Calculated properties

Gd₇O₂₆Ti₈ (P1, triclinic) by r2SCAN+U => density 5.90 g cm⁻³, E_compound − E_competing phases 74 meV atom⁻¹